Calculations on the 4H polytype of SiC (P6₃mc) with vanadium substituted for 2.78% of its silicon atoms (1.3×10²¹ dopants per cm³) (periodic neutral impurity centers of C1h symmetry, pseudo-cubic site with a first shell of 4 C, pristine r2SCAN lattice vectors, non-SOC calculation) with HSE06 on r2SCAN geometries (remark: not checked against measurements; another form is close in energy, and other methods may prefer it) yield a V d-band center (majority spin, in the conduction band) relative to the valence band maximum of 3.71 eV, an E_min(V d, majority spin, CB) − E_VBM of 3.38 eV, an upper edge of the majority-spin V d band in the conduction band, above the VBM of 4.23 eV, a filling of the majority-spin V d level in the conduction band of 0.0 % and a V contribution to the V d level in the conduction band, majority-spin channel of 45 %.